DFT results

Calculations on the reaction BuCCH → C6H9* + H* (by C-H scission; BuCCH = 1-hexyne) on clean (0001) surface of ruthenium (supercell area 1.01 nm², p_gas = 10 Pa) with transition-state theory on optB88-vdW//r²SCAN+rVV10 (remark: r2SCAN+rVV10 missed its lab check on sticking probabilities; assumes that the H is carried off) yield a log10 of the net rate per site in s⁻¹ at 150 °C, ignoring competing reactions of 4.4, a log10 of the net rate per site in s⁻¹ at 250 °C, ignoring competing reactions of 4.4, a log10 of the net rate per site in s⁻¹ at 350 °C, ignoring competing reactions of 4.4 and a log10 of the net rate per site in s⁻¹ at 450 °C, ignoring competing reactions of 4.3.
With r²SCAN+rVV10, we obtain for the reaction Si-H + HF → Si-F + H2 of one molecule with one Si-H bond in a-SiN:H with 20 at.% H (Si44N62H26 model) (for a single 1.47 Å bond judged typical, the attacked silicon binding hydrogen at 1.47 Å and three nitrogen atoms at 1.72, 1.75 and 1.85 Å, the leaving hydrogen binding 1 Si) (remark: the glass is a bond-switching model) a transition-state ΔZPE with respect to the free molecule and the bare glass of -0.02 eV and a ZPE-corrected minus uncorrected reaction energy (relative to the free gas and the empty glass, by-product released to the gas phase) of -0.14 eV.
With ωB97M-V//ωB97X-D3(BJ), we obtain for the gas-phase dissociative electron attachment e⁻ + TiCl3(NH3) → TiCl2(NH3)⁻ + Cl (remark: not checked against measurements; a ground state's spin is unsure; spin-contaminated) a 0 K thermochemical threshold energy of 3.97 eV.
With DFT-r2SCAN, we obtain for interstitial Ir in beta-Si3N4 (in the q = -1 charge state) (remark: such values missed their lab check; the frozen core may make Si's shifts 10 to 20% too large) an initial-state Si 2p core-level shift ΔEB with respect to the perfect crystal for the atom at 2.3 Å from the defect centre of -0.59 eV, a Si 2p ΔBE (initial state, defective minus perfect crystal, 2-atom average at 2.5 Å from the defect center) of -0.51 eV, an initial-state Si 2p core-level shift ΔEB with respect to the perfect crystal for the atom at 2.7 Å from the defect centre of -0.47 eV, a Si 2p ΔBE (initial state, defective minus perfect crystal, 2-atom average at 3.2 Å from the defect center) of -0.23 eV, an initial-state Si 2p core-level shift ΔEB with respect to the perfect crystal for the atom at 3.3 Å from the defect centre of -0.20 eV and a Si 2p ΔBE (initial state, defective minus perfect crystal, 2-atom average at 3.8 Å from the defect center) of -0.70 eV.
With r²SCAN + T-matrix and Boltzmann transport, we obtain for F incorporated on the As sublattice in cubic BAs (charge state 0, optimized geometry with off-center F, 1E20 defects/cc) (remark: this method missed its lab check) a lattice thermal conductivity κL at room temperature for a boundary mean free path of 20 nm of 15.7 W/m·K, a lattice thermal conductivity κL at room temperature for a boundary mean free path of 100 nm of 33.0 W/m·K and a lattice thermal conductivity κL at room temperature for a boundary mean free path of 1000 nm of 52.4 W/m·K.
With rev-vdW-DF2//r²SCAN+rVV10, we obtain for structurally rearranged OH-functionalized amorphous InGaZnO4 that has adsorbed 1.7 HCl molecules per square nanometer (1.16 nm^2 surface supercell) (remark: a rebuilt layer, which a real surface needn't reach; one patch of a glass that a learned potential made) a vacuum level shift relative to the unmodified surface, referenced to the electrostatic potential deep in the slab of 0.40 eV.
Calculations on C on O's site next to interstitial H in monoclinic HfO2 in P21/c (on the O site with 4 Hf neighbours at a mean 2.20 Å, net spin 1 μB at charge 0 and 0 μB at charge -1, in a metastable form at charge 0) with DD-r²SCAN (remark: one charge is never the lowest (negative U)) yield a generalized coordinate change ΔQ, charge states 0/-1 of 2.49 amu^½ Å and a maximum ionic displacement between the 0 and -1 charge states of 0.20 angstrom.
With r²SCAN+rVV10 with HSE06 band edges, we obtain for C incorporated on the S sublattice in molybdenite (MoS2) in P63/mmc, no. 194 a (−/0) CTL above the VBM of 0.71 eV and a (−/0) CTL below the CBM of 0.76 eV.
Calculations on the reaction MoF6 → MoF5* + F* at a full inhibitor layer of acetic acid (bound by AcOH → C2H3O2* + ½ H2; 5.6 per nm²) on clean (100) surface of TiN (simulation cell cross-section 1.78 nm²) with optB88-vdW//r²SCAN+rVV10 (remark: not checked against measurements; other bonds change too; the inhibitors move aside, over an unknown barrier) yield a reaction energy to the adsorbed products, relative to the separated reactants of -1.55 eV.
With r²SCAN+rVV10 with HSE06 band edges, we obtain for Ta incorporated on the Bi sublattice in BiSbTe3 in P2/m, no. 10 (alloy with ordered site occupancies) (remark: an unsure finite-size correction; a charge may not be stable; this method missed its lab check on levels) a ZPL energy for hole capture by the +1 charge state of 0.45 eV, a dFC (hole capture, initial charge state +1) of 0.10 eV and an emission linewidth at room temperature for hole capture by the +1 charge state of 0.17 eV.
Calculations on an isolated system of one neutral silicon atom and one neutral niobium atom (lowest-lying electronic state obtained) with scalar-relativistic r²SCAN yield a highest occupied molecular orbital energy at a separation of 0.2 Å of -2.72 eV, a highest occupied molecular orbital energy at a separation of 0.25 Å of -2.66 eV, a highest occupied molecular orbital energy at a separation of 0.3 Å of -2.65 eV, a highest occupied molecular orbital energy at a separation of 0.35 Å of -2.73 eV, a highest occupied molecular orbital energy at a separation of 0.4 Å of -2.89 eV and a highest occupied molecular orbital energy at a separation of 0.45 Å of -3.88 eV.
With r²SCAN + T-matrix and Boltzmann transport, we obtain for Cd incorporated on the C sublattice in zinc-blende SiC (q = +4, defect density 1×10²⁰ cm⁻³, without phonon-carrier scattering) (remark: this method missed its lab check on dopants that give free carriers; the defect's scattering is probably a little low) a suppression of the phonon thermal conductivity at room temperature of 68 % and an additional thermal resistivity at room temperature of 4.3 m K/kW.